First-principles data

DFT (LDA) gives a nanosheet of Po2Bi2S (#166) (1 layer) a formation enthalpy of -0.20 eV atom⁻¹.

DFT-HSE06 gives S substituting for Te in Sc7Te (Cmcm) (1 in 4) a density of electronic states g(E) within roughly 0.4 eV on either side of the Fermi level of 0.851 states/eV per atom.